Ca-Pd-Ag compound CaPdAg (Imma) | DFT (PBEsol) | bulk elastic modulus 88 GPa
K4Pd2Te3Se (Cm) | hybrid DFT (HSE06) | bulk elastic modulus 24 GPa
copper aluminum telluride (I-42d) | BEEF-vdW | bulk elastic modulus 47 GPa
ScZr2Fe (Pnma) | DFT (PBEsol) | bulk elastic modulus 101 GPa
La3CBi (Pm-3m) | DFT (r2SCAN) | bulk elastic modulus 64 GPa
Mg-Y-Co compound Mg3Y2Co2 (Cmmm) | PET-OMat-S (machine-learned potential) | bulk elastic modulus 48 GPa
La2BiTe (I41/amd) | DFT (PBEsol) | bulk elastic modulus 57 GPa
Ti-Nb compound Ti3Nb13 (Amm2) | PET-MAD-S 1.6 (machine-learned potential) | bulk elastic modulus 117 GPa
GaAl4P2As3 (R3m) | DFT (PBEsol) | bulk elastic modulus 77 GPa
Ba-Ag-In compound Ba2AgIn2 (C2/m) | PET-OMAD-S (machine-learned potential) | bulk elastic modulus 31 GPa
Zr-Co-Bi compound ZrCoBi (F-43m) | DFT (PBEsol) | bulk elastic modulus 134 GPa
V-Cr-W compound V8Cr3W (C2/m) | SevenNet-l3i5 (machine-learned potential) | bulk elastic modulus 204 GPa
dizirconium silicide (P-62m) | DFT (PBEsol) | bulk elastic modulus 133 GPa
Te2AsPS (C2/m) | r2SCAN+D3(BJ) | bulk elastic modulus 38 GPa
V-Mo-Pd compound V2MoPd (P4/mmm) | PET-OMAD-S (machine-learned potential) | bulk elastic modulus 205 GPa
barium zirconium tantalum oxide Ba2ZrTaO6 (Fm-3m) | hybrid DFT (HSE06) | bulk elastic modulus 179 GPa